DFT results

cubic SnPb3Se4 (space group Pm-3m, No. 221) / DFT (r2SCAN) / enthalpy of mixing ΔH_mix from the Fm-3m end members PbSe and SnSe 5.729 meV atom⁻¹
cubic Sn3PbSe4 (space group Pm-3m, No. 221) / WC (remark: doubtful: it includes the strain energy of another functional's geometry) / enthalpy of mixing ΔH_mix from the Fm-3m end members PbSe and SnSe 5.777 meV atom⁻¹